crystal  system  method  remark  principal ¹⁷⁷Hf hyperfine value (smallest in size) [MHz]  principal ¹⁷⁷Hf hyperfine value (middle in size) [MHz]  principal ¹⁷⁷Hf hyperfine value (largest in size) [MHz]
m-hafnium(IV) oxide  complex of substitutional S on the O site and substitutional Sc on the Hf site, charge 0, spin 1/2, on the O site with 3 Hf at a mean 2.08 Å, about C1 symmetry, nucleus: Hf with 6 O at 2.04 to 2.21 Å and 1 S at 2.85 Å, 2.85 Å from the atom with the most spin  hybrid DFT (HSE06)  this charge is never the stable one; the isotropic part lacks core polarization  4.57  4.84  13.3